First-principles data

formula & symmetry & case & theory & largest local spin magnetic moment μ$_{spin}$ [μ_B] \\
\hline
CoC$_4$N$_2$H$_8$O$_4$ & C2/m, no. 12 & - & HSE06+D3 & 2.728 \\
TlRuF$_6$(11$\bar{2}$0) surface & R$\bar{3}$m, no. 166 & 11.6 Å film & HISS & 1.976 \\